{"formula": "TiLi2K2S4", "sg": "P42/mcm", "xc": "HSEsol", "heat of formation [eV/atom]": -1.50}
{"formula": "Ra4AcSbPo4", "sg": "I4/mmm", "xc": "r²SCAN+rVV10", "volume [Å^3/atom]": 47.0}
{"formula": "ordered Na0.8Li0.2F", "sg": "R-3m", "xc": "r²SCAN", "heat of formation [eV/atom]": -2.97}
{"formula": "cubic PuBaO3", "xc": "HSE06", "calculated minimum vertical gap between the valence and conduction bands [eV]": 3.69}
{"formula": "IrRhO4", "sg": "P21/c", "xc": "r²SCAN", "heat of formation [eV/atom]": -0.97}
{"formula": "LiAsTe2", "sg": "Cc", "xc": "r²SCAN", "ρ_calc [g/cm3]": 5.02, "E_compound − E_competing phases [meV/atom]": 23, "cohesive energy (E_coh) [eV/atom]": 2.67}
{"formula": "HfMoO4(TeO3)", "sg": "P21/m", "xc": "HSE06", "calculated electronic band gap [eV]": 5.14}
{"formula": "Cs3NiO6", "sg": "C2/c", "xc": "r²SCAN+U", "volume [Å^3/atom]": 22.7}
{"formula": "CoMoO5P", "sg": "C2/c", "xc": "r²SCAN+U", "volume [Å^3/atom]": 11.8}
{"formula": "BaMg3Se4", "sg": "P-3m1", "xc": "r²SCAN", "magnetic moment [μB/atom]": 0.00}
{"formula": "AgLuS2", "sg": "I41md", "xc": "r²SCAN", "ρ_calc [g/cm3]": 6.85, "E_compound − E_competing phases [meV/atom]": 22, "cohesive energy (E_coh) [eV/atom]": 4.77}
{"formula": "PdBr2", "sg": "C2/c", "xc": "r²SCAN+rVV10", "heat of formation [eV/atom]": -0.38, "experiment": "PdBr2 (P21/c): formation enthalpy = -104.2 kJ/mol, or -0.36 eV/atom (298 K)"}